HSE06 predicts that the (11-20) surface plane of rhombohedral HgBiAs (space group R3m, #160) (6.0-Å-thick slab) (remark: doubtful: this k-mesh is coarse for a metal) has an E_vac − E_VBM of 4.64 eV.

HISS predicts that Sc_Y in a sheet of Y2CI2 (1 of 14 replaced) has an E_vac − E_VBM of 5.92 eV.